formula & symmetry & case & theory & remark & result \\
\hline
Ge2 La2 Sn1 & P4/mbm & neutral tin-on-germanium antisite, 30-atom simulation cell & GGA-PBEsol & - & D(E) averaged from about 0.4 eV below to about 0.4 eV above E$_F$ 0.457 states/eV per atom \\
BaIrNiCu & R3m & - & HSE & - & calculated E$_{gap}$ 0.0 eV \\
Au2 Rh1 Zn3 & P4/mmm & - & r²SCAN+SOC & - & D(E) averaged from about 0.4 eV below to about 0.4 eV above E$_F$ 0.255 states/eV per atom \\
Br1 H1 K2 O1(010) & P2$_1$/m & slab thickness = 6.3 Å & HSE & - & ionization potential 5.5 eV \\
S2 Sc2 Se1(100) & Immm & slab thickness = 7.4 Å & HSE & - & ionization potential 5.7 eV \\
As1 Cs2 F6 Rb1(110) & Fm-3m & slab thickness = 13.3 Å & r²SCAN & - & ionization potential 5.3 eV \\
B1 Ba1 Ir2 P1 & I4mm & neutral boron-on-phosphorus antisite, 25-atom simulation cell & HSE12 & - & D(E) averaged from about 0.4 eV below to about 0.4 eV above E$_F$ 0.156 states/eV per atom \\
Ba1 Ga3 Mg1 & - & thin (100)-oriented layer, ~14 Å thick, outermost Ga replaced by In & HSE & - & E$_{vac}$ − E$_F$ 3.7 eV \\
Fe1 I1 Na1 O6(11-20) & P312 & slab thickness = 7.5 Å & PET-OMat-S (machine-learned potential) & - & surface energy per unit area 0.7 J m-2 \\
Hf4 Mg1 Ni6 Ti1 & Imm2 & - & MACE-MPA-0 (machine-learned potential) & - & shear modulus (VRH average) 39.98 GPa; modulus of elasticity (Hill average) 108.1 GPa; highest zone-center phonon frequency of the computed cell 262.8 cm⁻¹; ΔE$_{mix}$ vs. Immm MgTi$_5$Ni$_6$ and Immm MgHf$_5$Ni$_6$ -2.254 meV/atom; isotropic Poisson ratio (VRH) 0.352; longitudinal sound velocity v$_l$ (polycrystalline) 4.166 km/s \\
CsCl-type RhAl & - & - & SOGGA & - & mean atomic volume 13 Å3/atom \\
Pb3 S2 Se1 & P4/mmm & tin at the lead position (next to 5 S and 1 Se), substituted fraction x = 1/12 & DFT-LDA & doubtful: the cells may differ in a second way, such as a distortion that only some of them made, so their differences needn't come from the stated change & calculated gap between the highest occupied and lowest unoccupied levels 0.188 eV \\
Rb2As3 & Fmmm & neutral Rb vacancy (8-fold site), 30-atom cell, Rb-rich & HSE & doubtful: it includes the strain energy of another functional's geometry & formation energy E$_f$ 1.9 eV \\
Ba4AgGe & C2/c & - & AM05 & - & D(E) averaged from about 0.4 eV below to about 0.4 eV above E$_F$ 1.006 states/eV per atom \\
W8Cr & I4/mmm & (110) surface, 13.2 Å film & optB86b-vdW & doubtful: it includes the strain energy of another functional's geometry & surface energy per unit area 3.6 J m-2 \\
Hf1 Ni1 Si2 & P4/nmm & zinc at the nickel position, substituted fraction x = 1/8 & SG4 & - & D(E) averaged from about 0.4 eV below to about 0.4 eV above E$_F$ 0.550 states/eV per atom \\
Au2 In1 Pd1 & I-4m2 & - & GGA-PBEsol & without LO-TO splitting & highest optical phonon frequency at Γ 159 cm⁻¹ \\
Cd3 S2 Se2 Te2 Zn3 & Pm & - & Stillinger-Weber (force field) & - & polycrystalline transverse sound velocity 2.364 km/s; Debye temperature Θ$_D$ from the average sound velocity 265.2 K \\
As1 Au1 Cs2 & Cmcm & - & DFT-LDA & - & mean atomic volume 33 Å3/atom \\
Ba2 Lu1 O6 W1(110) & Fm-3m & slab thickness = 8.8 Å & r²SCAN & - & mean nearest-neighbor separation 2.117 Å; slab thickness d between the centres of the outermost atoms 8.341 Å; smallest interatomic separation 1.791 Å \\
Cd1 Se2 Te3 Zn4(11-20) & R3m & slab thickness = 6.3 Å & r²SCAN & - & CBM depth below vacuum 3.5 eV \\
SrCF & C2/m & B substituting for C, 1 in 8 & GGA-PBEsol & doubtful: the cell isn't fully relaxed & net μ$_{spin}$ per cell 1 μ_B; largest local spin magnetic moment μ$_{spin}$ 0.179 μ_B \\
Mo3 Si2 V3 & R32 & aluminum at the silicon position, substituted fraction x = 1/8 & GGA-PBEsol & - & D(E) averaged from about 0.4 eV below to about 0.4 eV above E$_F$ 0.559 states/eV per atom \\
Cd1 Se5 Sn5 Te1 & Cm & - & r²SCAN & - & formation energy from the elements -0.4 eV atom⁻¹ \\